crystal; space group; method; result
MoPoO₄(TeO₃); No. 156; r2SCAN+D4; calculated minimum direct band gap 3.49 eV
KBaCuO₃; No. 44; DFT-PBE; net magnetization 0.06 μB per atom